{"compound": "regular hafnium–oxygen bond near the interface of HfO2 on GaN(0001)", "system": "1.4 Å into the amorphous HfO2 from interface 1, the Ga face, (0001), of GaN against HfO2, total charge 0, reaction: among the atoms of Hf-O + H2, a step that breaks H-H and forms O-H, Hf-H and Hf-H", "method": "r2SCAN", "remark": "one path at one site in one model; not checked against measurements", "reaction energy (final less initial state) [eV]": -0.02}
{"compound": "a Ge dangling bond (backed by three Ge) near the interface of Al2O3 on Ge(001)", "system": "0.7 Å into the Ge from interface 1, the upper (001) face of Ge against Al2O3, total charge 0, reaction: Ge-H + H2O → Ge-OH + H2", "method": "r2SCAN+rVV10", "remark": "one path at one site in one model; an end point may not be fully relaxed; the path dips below its start; not checked against measurements", "reaction energy (final less initial state) [eV]": 0.15}
{"compound": "an O vacancy near the interface of orthorhombic Hf0.5Zr0.5O2(100) on amorphous Al2O3", "system": "5.9 Å into the orthorhombic Hf0.5Zr0.5O2 from interface 1, total charge 0, reaction: among the atoms of the O vacancy + H2, a step that breaks Zr-H and Hf-H and forms Hf-H", "method": "HISS", "remark": "one path at one site in one model; the start was held apart, and is no minimum; not checked against measurements", "reaction energy (final less initial state) [eV]": -0.89}